Simulation summary

compound  symmetry  case  theory  formation enthalpy [eV]
orthorhombic palladium monosilicide  -  neutral palladium-site vacancy, supercell of 32 atoms, under silicon-rich conditions  DFT-PBEsol  0.94
RuCu₂Al₆  P3̄m1, no. 164  neutral ruthenium-site vacancy, 36 atoms per supercell, pure elements as reference  PET-OMAD-S (machine-learned potential)  1.24
CdZnS2  P3m1  neutral Zn interstitial, 36-atom cell, from the pure elements  PET-OMat-S (machine-learned potential)  2.07
TaMoSe₄  Cm, no. 8  neutral selenium-site vacancy (site 2 of 4), 36 atoms per supercell, pure elements as reference  r2SCAN+rVV10  2.99